orthorhombic LiScO2 (lithium scandium oxide) in Pnma, temperature: 300, grain: 20; Boltzmann equation in r2SCAN+rVV10; average κ_L at 300 K (BTE, r2SCAN): 5.24 W/(m·K); r2SCAN BTE phonon thermal conductivity κ_ph in the direction of poorest heat conduction at 300 K: 3.75 W/(m·K); ratio of maximum to minimum directional lattice thermal conductivity at 300 K from the Boltzmann transport equation with the r2SCAN functional: 1.76; ⟨Γ/ω⟩ (phonon BTE, r2SCAN, 300 K): 3.58 %; fractional contribution of intermode tunnelling to κ_ph at T = 300 K from the phonon Boltzmann equation in r2SCAN: 13.07 %; orientationally averaged lattice contribution to the thermal conductivity for a crystallite size of 20 nm at 300 K (vdW-corrected r2SCAN): 3.4 W/(m·K)
cubic BaPo (barium polonide) in Fm-3m, temperature: 300; Boltzmann equation in r2SCAN; average κ_L at 300 K (BTE, r2SCAN): 5.59 W/(m·K); r2SCAN BTE phonon thermal conductivity κ_ph in the direction of poorest heat conduction at 300 K: 5.59 W/(m·K); ratio of maximum to minimum directional lattice thermal conductivity at 300 K from the Boltzmann transport equation with the r2SCAN functional: 1.00; ⟨Γ/ω⟩ (phonon BTE, r2SCAN, 300 K): 1.11 %; fractional contribution of intermode tunnelling to κ_ph at T = 300 K from the phonon Boltzmann equation in r2SCAN: 0.71 %
orthorhombic MnGeO4 in Cmmm, temperature: 300; Boltzmann equation in r2SCAN (remark: without scattering by spins); average κ_L at 300 K (BTE, r2SCAN): 45.35 W/(m·K); r2SCAN phonon thermal conductivity κ_ph in the direction of poorest heat conduction at 300 K: 31.1 W/(m·K); ratio of maximum to minimum directional lattice thermal conductivity at 300 K from the Boltzmann transport equation with the r2SCAN functional: 2.11
MgGa2Se2Br2 in R-3m, temperature: 300; Boltzmann equation in r2SCAN+rVV10; average κ_L at 300 K (BTE, r2SCAN): 7.13 W/(m·K); r2SCAN BTE phonon thermal conductivity κ_ph in the direction of poorest heat conduction at 300 K: 0.69 W/(m·K); κ_L,max/κ_L,min (r2SCAN+vdW, 300 K): 15.0; average frequency-normalised phonon broadening at 300 K from r2SCAN including dispersion interactions: 1.6 %; fractional contribution of intermode tunnelling to κ_ph at T = 300 K from the phonon Boltzmann equation in r2SCAN: 1.00 %